r2SCAN+rVV10 predicts that a monolayer of GeS isostructural with SnS (uniform polarization reversal at fixed lattice, s is the path length over all atoms) (remark: not checked against measurements) has a ΔE at s = 0.22 Å relative to the starting configuration of 111.9 meV per 4-atom cell, a ΔE at s = 0.44 Å relative to the starting configuration of 408.9 meV per 4-atom cell, a ΔE at s = 0.69 Å relative to the starting configuration of 597.3 meV per 4-atom cell, a ΔE at s = 1.14 Å relative to the starting configuration of 285.6 meV per 4-atom cell and a ΔE at s = 1.49 Å relative to the starting configuration of 251.4 meV per 4-atom cell.